Computed values

HSE06 hybrid DFT predicts that a sheet of Hf2TiS3Se3 (+3% biaxial strain in its plane) (remark: doubtful) has an ionisation energy of 6.44 eV. DFT-LDA predicts that a freestanding sheet of antimony(III) iodide (biaxially strained in plane by +0.8%) has an ionisation energy of 6.08 eV. DFT (PBEsol) gives a sheet of Sr3SO6 an ionisation energy of 4.23 eV. DFT (PBEsol) gives a freestanding sheet of Se1 Te1 W1 (-1% in-plane uniaxial strain perpendicular to the shortest lattice vector) an ionisation energy of 4.85 eV. DFT (PBE) predicts that a freestanding sheet of molybdenum(III) chloride (remark: not the ground state) has an ionisation energy of 5.32 eV. DFT (PBEsol) gives a freestanding sheet of Mo1 Se1 Te1 (biaxially strained in plane by +2%) (remark: doubtful) an ionisation energy of 5.60 eV. r2SCAN meta-GGA predicts that a freestanding sheet of Hf1 Se1 Te1 has an ionisation energy of 4.99 eV. DFT (PBE) predicts that a freestanding sheet of Bi1 Sc1 Se1 Te2 (uniaxial strain εxx = +4.8%, x ∥ shortest lattice vector) has an ionisation energy of 5.50 eV. DFT (PBE) predicts that a freestanding sheet of Sb1 Sc1 Se2 Te1 (biaxially strained in plane by +2%) (remark: doubtful) has an ionisation energy of 4.83 eV. DFT-LDA gives a sheet of InSb3Se3Te3 (remark: doubtful) an ionisation energy of 5.44 eV. vdW-DF-C09 gives a freestanding sheet of Hf1 S1 Se1 (remark: doubtful) an ionisation energy of 5.69 eV. r2SCAN meta-GGA predicts that a freestanding sheet of I1 P1 Pt1 (biaxially strained in plane by +2%) (remark: doubtful) has an ionisation energy of 4.60 eV.